Calculated properties

1. 4H-SiC, Ga incorporated on the Si sublattice paired with S incorporated on the C sublattice (Ga_Si–S_C), 4H polytype, charge 0, spin 1/2, on the hexagonal site of C and the hexagonal site of Si, about C1 symmetry, nucleus: Si with 3 C at 1.83 to 1.84 Å and 1 S at 2.19 Å, with the most spin: HSE (remark: may not be the lowest state of this charge; the cell is far too small for this state; sensitive to the k-mesh; the isotropic part lacks core polarization) isotropic ²⁹Si hyperfine coupling a -26.0 MHz, axial ²⁹Si hyperfine coupling b (A∥ = a + 2b) -13.5 MHz
2. AlN, O incorporated on the N sublattice paired with Si incorporated on the Al sublattice (O_N–Si_Al), charge -1, spin 1/2, about Cs symmetry, nucleus: Si with 3 N at 1.83 to 1.96 Å, part of the defect and with the most spin: HSE (remark: the isotropic part lacks core polarization) isotropic ²⁹Si hyperfine coupling a 134 MHz, axial ²⁹Si hyperfine coupling b (A∥ = a + 2b) -26.1 MHz
3. hafnon (HfSiO4), F incorporated on the O sublattice paired with Y incorporated on the Hf sublattice (F_O–Y_Hf), charge -1, spin 1/2, about Cs symmetry, nucleus: Si with 4 O at 1.64 to 1.68 Å, 2.89 Å from the atom with the most spin: DD-PBE0 on HSE06 geometries (remark: this charge is never the stable one; the isotropic part lacks core polarization) isotropic ²⁹Si hyperfine coupling a -24.4 MHz, axial ²⁹Si hyperfine coupling b (A∥ = a + 2b) -8.10 MHz
4. Si, Zn substitutional paired with Ni in an interstitial position (Zn_Si–Ni_i), charge 0, spin 1, about C3v symmetry, nucleus: Si with 4 Si at 2.36 Å, 5.99 Å from the atom with the most spin, mean of 6 alike: HSE (remark: the ground state is unsure; the isotropic part lacks core polarization) isotropic ²⁹Si hyperfine coupling a -6.72 MHz, axial ²⁹Si hyperfine coupling b (A∥ = a + 2b) -1.32 MHz